Simulation summary

r2SCAN+rVV10 predicts that magnesium- and silicon-codoped wurtzite AlN, with 16.7% and 16.7% of cation sites occupied, respectively (single-domain, fully relaxed Al₃₂Mg₈Si₈N₄₈ supercell, one special quasi-random structure) (remark: not checked against measurements) has an elastic constant C11 of 375 GPa, an elastic constant C12 of 133 GPa, an elastic constant C13 of 105 GPa, an elastic constant C33 of 348 GPa and an elastic constant C44 of 114 GPa. DFT-r2SCAN predicts that Hf₀.₅Zr₀.₅O₂:Be (Pca2₁, 3.12% cation-site substitution, 1.56% of O sites vacant for charge balance) (biaxially strained (+2%) (001) film, one Zr₁₆Hf₁₅BeO₆₃ special quasi-random supercell, monodomain state, direction 1 the long axis and direction 3 the polar axis, with P measured from fluorite) (remark: not checked against measurements) has an elastic constant C11 of 210 GPa, an elastic constant C22 of 353 GPa, an elastic constant C33 of 343 GPa, an elastic constant C23 of 104 GPa, an elastic constant C13 of 57 GPa and an elastic constant C12 of 61 GPa. DFT-PBEsol predicts that Pca21-phase HfO₂ doped with 12.5% Y and 6.25% Ce (cation-site basis) and containing 3.12% compensating O vacancies (O-site basis) (no applied stress, random alloy modelled by one Hf₂₆Y₄Ce₂O₆₂ SQS, single-domain, axis convention: 1 the longest axis, 3 parallel to P on the fluorite-referenced branch) (remark: not checked against measurements; the polar phase is strongly distorted) has an elastic constant C11 of 349 GPa, an elastic constant C22 of 393 GPa, an elastic constant C33 of 384 GPa, an elastic constant C23 of 133 GPa, an elastic constant C13 of 113 GPa and an elastic constant C12 of 131 GPa. r2SCAN+rVV10 predicts that magnesium- and molybdenum-codoped wurtzite AlN, with 12.5% and 4.17% of cation sites occupied, respectively (single-domain, fully relaxed Al₄₀Mg₆Mo₂N₄₈ supercell, one special quasi-random structure) (remark: not checked against measurements) has an elastic constant C11 of 355 GPa, an elastic constant C12 of 135 GPa, an elastic constant C13 of 110 GPa, an elastic constant C33 of 293 GPa and an elastic constant C44 of 108 GPa. DFT-PBEsol predicts that Pca2_1 HfO₂:Sc with 6.25% Sc on the cation sublattice and 1.56% compensating plus 3.12% uncompensated V_O on the O sublattice (no applied stress, random alloy modelled by one Hf₃₀Sc₂O₆₁ SQS, single-domain, axis convention: 1 the longest axis, 3 parallel to P on the fluorite-referenced branch) (remark: not checked against measurements) has an elastic constant C11 of 364 GPa, an elastic constant C22 of 369 GPa, an elastic constant C33 of 363 GPa, an elastic constant C23 of 126 GPa, an elastic constant C13 of 116 GPa and an elastic constant C12 of 147 GPa. r2SCAN+rVV10 predicts that wurtzite-type GaN with lanthanum substituted on 33.3% of the cation sites (single-domain, fully relaxed Ga₃₂La₁₆N₄₈ supercell, one special quasi-random structure) (remark: not checked against measurements) has an elastic constant C11 of 174 GPa, an elastic constant C12 of 101 GPa, an elastic constant C13 of 102 GPa, an elastic constant C33 of 211 GPa and an elastic constant C44 of 34 GPa. DFT (LDA) predicts that AlN (wurtzite, overall cation-site occupancy: Mg 25%, Zr 25%, adjacent basal planes filled with dopants in turn) (variable-cell relaxation to zero stress, Al₂₄Mg₁₂Zr₁₂N₄₈ supercell, single-domain state) (remark: not checked against measurements) has an elastic constant C11 of 266 GPa, an elastic constant C12 of 115 GPa, an elastic constant C13 of 124 GPa, an elastic constant C33 of 222 GPa and an elastic constant C44 of 58 GPa. DFT-r2SCAN gives wurtzite-type Al₀.₆₇Sc₀.₃₃N with boron substituted on 8.33% of the cation sites ((0001) film, εxx = εyy = +1%, single SQS cell (Al₂₈Sc₁₆B₄N₄₈), single ferroelectric domain) (remark: not checked against measurements) an elastic constant C11 of 294 GPa, an elastic constant C12 of 141 GPa, an elastic constant C13 of 121 GPa, an elastic constant C33 of 181 GPa and an elastic constant C44 of 105 GPa. DFT-r2SCAN gives polar orthorhombic (Pca21) ZrO2 with Sc on 6.25% of the cation sites and compensating vacancies on 1.56% of the O sites ((111) film at -2% biaxial strain, one quasi-random Zr30Sc2O63 cell, single domain, axis 1 the long one and 3 along the polarization as counted from fluorite) (remark: not checked against measurements) an elastic constant C11 of 391 GPa, an elastic constant C22 of 391 GPa, an elastic constant C33 of 390 GPa, an elastic constant C23 of 136 GPa, an elastic constant C13 of 128 GPa and an elastic constant C12 of 166 GPa. DFT-r2SCAN predicts that lithium- and boron-codoped wurtzite ZnO, with 4.17% and 4.17% of cation sites occupied, respectively (single-domain, fully relaxed Zn₄₄Li₂B₂O₄₈ supercell, one special quasi-random structure) (remark: not checked against measurements) has an elastic constant C11 of 205 GPa, an elastic constant C12 of 121 GPa, an elastic constant C13 of 106 GPa, an elastic constant C33 of 218 GPa and an elastic constant C44 of 40 GPa. DFT-HSE06 gives polar orthorhombic (Pca21) HfO2 with Gd on 12.5% of the cation sites and Ta on 12.5% of the cation sites (stress-free, one quasi-random Hf24Gd4Ta4O64 cell, single domain, axis 1 the long one and 3 along the polarization as counted from fluorite) (remark: not checked against measurements) an elastic constant C11 of 303 GPa, an elastic constant C22 of 390 GPa, an elastic constant C33 of 377 GPa, an elastic constant C23 of 124 GPa, an elastic constant C13 of 85 GPa and an elastic constant C12 of 118 GPa. r2SCAN+rVV10 predicts that Pca2_1 ZrO₂:Si with 3.12% Si on the cation sublattice and 1.56% uncompensated O vacancies on the O sublattice (no applied stress, random alloy modelled by one Zr₃₁SiO₆₃ SQS, single-domain, axis convention: 1 the longest axis, 3 parallel to P on the fluorite-referenced branch) (remark: not checked against measurements) has an elastic constant C11 of 350 GPa, an elastic constant C22 of 366 GPa, an elastic constant C33 of 358 GPa, an elastic constant C23 of 122 GPa, an elastic constant C13 of 104 GPa and an elastic constant C12 of 134 GPa. r2SCAN+rVV10 predicts that polar orthorhombic (Pca21) ZrO2 with Ba on 6.25% of the cation sites and compensating vacancies on 3.12% of the O sites ((111) film at +2% biaxial strain, one quasi-random Zr30Ba2O62 cell, single domain, axis 1 the long one and 3 along the polarization as counted from fluorite) (remark: not checked against measurements; the polar phase is strongly distorted) has an elastic constant C11 of 254 GPa, an elastic constant C22 of 310 GPa, an elastic constant C33 of 332 GPa, an elastic constant C23 of 89 GPa, an elastic constant C13 of 71 GPa and an elastic constant C12 of 79 GPa. DFT-PBEsol gives ZrO₂:Ca (Pca2₁, 3.12% cation-site substitution, 1.56% of O sites vacant for charge balance) (biaxially strained (-2%) (111) film, one Zr₃₁CaO₆₃ special quasi-random supercell, monodomain state, direction 1 the long axis and direction 3 the polar axis, with P measured from fluorite) (remark: not checked against measurements) an elastic constant C11 of 389 GPa, an elastic constant C22 of 373 GPa, an elastic constant C33 of 359 GPa, an elastic constant C23 of 129 GPa, an elastic constant C13 of 133 GPa and an elastic constant C12 of 167 GPa. DFT-r2SCAN gives HfO₂:Gd (Pca2₁, 6.25% cation-site substitution, 1.56% of O sites vacant for charge balance) (biaxially strained (-2%) (111) film, one Hf₃₀Gd₂O₆₃ special quasi-random supercell, monodomain state, direction 1 the long axis and direction 3 the polar axis, with P measured from fluorite) (remark: not checked against measurements) an elastic constant C11 of 410 GPa, an elastic constant C22 of 407 GPa, an elastic constant C33 of 403 GPa, an elastic constant C23 of 140 GPa, an elastic constant C13 of 135 GPa and an elastic constant C12 of 170 GPa. DFT-PBEsol predicts that Pca21-phase HfO₂ doped with 3.12% Gd and 3.12% Sc (cation-site basis) and containing 1.56% compensating O vacancies (O-site basis) (no applied stress, random alloy modelled by one Hf₃₀GdScO₆₃ SQS, single-domain, axis convention: 1 the longest axis, 3 parallel to P on the fluorite-referenced branch) (remark: not checked against measurements) has an elastic constant C11 of 373 GPa, an elastic constant C22 of 382 GPa, an elastic constant C33 of 381 GPa, an elastic constant C23 of 130 GPa, an elastic constant C13 of 118 GPa and an elastic constant C12 of 150 GPa.